* ordered Ge$_{0.25}$Si$_{0.75}$ (I-42d), ε_[100] = +3%, uniaxial: GFN1-xTB (tight binding) volume 23 Å³ per atom
* ZnRh$_2$Pt (I4/mmm): PBEsol+DMFT largest lasting moment of a d shell in the paramagnet 0.111 μB, largest instantaneous moment of a d shell 1.225 μB, mass enhancement of the quasiparticles 1.157
* Ti$_2$TaMo$_3$ (P4mm): HSE06 volume 16 Å³ per atom
* Cd$_4$Hg$_2$STe$_5$ (P3m1): PET-OMat-S+D3(BJ) (machine-learned potential) lowest optical phonon at the zone centre (negative if imaginary) 11.63 cm⁻¹
* Zn$_2$Ge (Fm-3m): HSE06 energy of formation 0.1 eV per atom
* TaNiSi (F-43m): r2SCAN lattice constant a 5.630 Å, density 9.967 g/cm³, mean distance to the nearest neighbour 2.438 Å, shortest distance from Ta to its first shell of neighbours 2.438 Å, longest distance from Ta to its first shell of neighbours 2.438 Å
* Sr$_4$SnP (P4/mmm): r2SCAN volume 37 Å³ per atom
* beta-yttrium trialuminide: PBEsol density of states within about 0.4 eV of the Fermi level 0.343 states/eV per atom